Simulation summary

(2×2) phase of fcc-site O on Ir(111) at 1/4 ML coverage, surface Ir atom (bonded to 9 Ir, and to C of the adsorbate; 1.1 Å below the adsorbate-free surface's top heavy atom) beside intact adsorbed CF, at a coverage of 0.98/nm²
functional: r2SCAN+rVV10
remark: at best metastable, as a reacted form is lower; a bond of the surface opens
minimum Ir–Ir bond length: 2.69 Å
largest bond length d(Ir–Ir): 2.79 Å
Ir–C bond length to the adsorbate: 1.96 Å